Calculated properties

We ran r2SCAN on the (11-20) surface of BaFeTeO$_{6}$ (P312, no. 149) (7.6 Å film) (remark: doubtful) and found that its maximum site-projected spin moment is 3.976 Bohr magnetons.

We ran HSE06 on a neutral Zn vacancy in Sc2Zn2O5 (P-3m1) (36-atom cell) (remark: doubtful: the k-mesh, or the interpolation on it, may be too coarse) and found that its theoretical energy gap between occupied and unoccupied states is 0.120 eV.